According to HSE06+D3, K2P3 (Fmmm) has a calculated band gap of 1.3 eV.
According to DFT-r2SCAN, Dy3OsSi3 (C2/m) (remark: 4f moments left out; the magnetic order is undecided) has a largest atomic moment of 0.09 μB, a magnetisation of 0.04 T and a size of the spin polarisation at Fermi level of 38 %.
According to the study of a defect (r2SCAN, against HSE06's band edges, with one trapped carrier's self-interaction removed), Al on P's site in AgHgPO4 (Fdd2) has a defect's formation energy in mid-gap, under the growth that favours it of 4.01 eV.
At the r2SCAN+rVV10 level, GdAgTe2 (P-42_1m, tetragonal) shows a bulk modulus of 45 GPa.
At the DFT-r2SCAN level, WMo2NiB3 (Cmcm, orthorhombic) shows a formation energy of -0.5 eV per atom.
According to DFT-HSE06, CuCrO4 (Cmcm) has a magnetic moment of 0.0 μB per atom.
According to r2SCAN+rVV10, the (3 3 1) surface plane of TiTaOs2 (Fm-3m, cubic) has a work function of 4.3 eV.
According to DFT-r2SCAN, the (221) surface of Ti2MoIr (Fm-3m) has a work function of 3.9 eV.
According to r2SCAN+rVV10, the (110) surface of Hf2OsIr (Fm-3m) has a surface energy of 2.1 J/m².
According to DFT-HSE06, CaGa2O(BO3)2 (R32, rhombohedral) has a calculated band gap of 5.8 eV.
At the DD-RSH-CAM with spin-orbit coupling level, Cd2ZnTe3 (Cc, monoclinic) shows a calculated excess of the least direct gap over the band gap by DD-RSH-CAM of 0.00 eV.
At the DFT-r2SCAN level, Ta4Nb3Pt (P4/mmm) shows a density of 14.17 g/cm³, an energy above competing phases of 6 meV/atom, a cohesive energy of 7.35 eV/atom and a states at Fermi level of 0.62 per eV per atom.
At the DFT-r2SCAN level, the (0 0 1) surface plane of Nd2PtO4 (I4/mmm, tetragonal) shows a surface energy of 1.8 J/m².
At the r2SCAN+rVV10 level, KCuSn3 (I4mm, tetragonal) (without spin polarization) shows a formation energy of -0.2 eV per atom.
At the DFT-r2SCAN level, Zr15MoO32 (P1, triclinic) shows a volume of 12 Å³ per atom.
At the DFT-r2SCAN level, SrPr4Sn15 (P4/mmm, tetragonal) shows a formation energy of -0.5 eV per atom.
According to r2SCAN+rVV10, Ag8In7NbTe8Se8 (C2, monoclinic) has a largest atomic moment of 1.13 μB, a magnetisation of 0.00 T and a lead of parallel spins over the best other order of -4 meV per magnetic atom.
According to DFT-r2SCAN, Sr2Au3Bi (Imm2, orthorhombic) has a mean energy of a set of vacancies of 0.93 eV.
At the DFT-r2SCAN level, the (11-20) surface of C14 YMg2 (P63/mmc) shows a work function of 3.6 eV.
According to DFT (LDA), the (001) surface of Sc5As4Te (Immm) has a surface energy of 0.9 J/m².
According to DFT-r2SCAN, the (1 3 0) surface plane of Hf3FeN (Cmcm, orthorhombic) (remark: on (130), O next to Hf, H to Fe and Hf) has an energy of H2O's fragments side by side in r2SCAN of -3.56 eV.
At the r2SCAN+rVV10 level, Ag2CdSiTe3S (Cm, monoclinic) shows a shear modulus of 14 GPa and a Young's modulus of 39 GPa.
At the r2SCAN+rVV10 level, Hf5Si3N (P6_3/mcm, hexagonal) shows a formation energy of -1.1 eV per atom.
According to DD-RSH-CAM with spin-orbit coupling, Y2HfO5 (Cmcm, orthorhombic) has a calculated band gap of 7.4 eV.
At the DFT-r2SCAN level, anti-CdI2-type dititanium oxide (P-3m1, trigonal) (without spin polarization) shows a density of 5.11 g/cm³, a cohesive energy of 6.05 eV/atom and a states at Fermi level of 0.31 per eV per atom. In experiments on Ti2O (hexagonal, P-3m1), the density is 5 g/cm³ (X-ray density).
According to r2SCAN+U, SrCaCrNbO6 (Pc, monoclinic) has a density of 5.15 g/cm³ and an energy above competing phases of 13 meV/atom.
At the DFT-PBEsol level, Nb3Se4 (P6_3/m, hexagonal) shows a density of 6.66 g/cm³, an energy above competing phases of -47 meV/atom and a states at Fermi level of 0.48 per eV per atom.
At the DFT-r2SCAN level, the (1 0 2) surface plane of TaIr3Al2 (P4/mmm, tetragonal) shows a surface energy of 2.7 J/m².
According to DFT-r2SCAN, Pt2Cu13 (P-1, triclinic) has a formation energy of -0.1 eV per atom.
According to DFT-r2SCAN, Mg2TiIr5B2 (P4/mbm, tetragonal) has a density of 13.61 g/cm³, an energy above competing phases of 8 meV/atom, a cohesive energy of 6.25 eV/atom and a states at Fermi level of 0.21 per eV per atom.
According to DFT-r2SCAN, the (1 0 0) surface plane of ZrNbPd6 (P4/mmm, tetragonal) has a surface energy of 1.7 J/m².
According to r2SCAN+rVV10, PtGeS (Pca2_1, orthorhombic) has a density of 9.79 g/cm³, an energy above competing phases of -232 meV/atom and a cohesive energy of 5.11 eV/atom.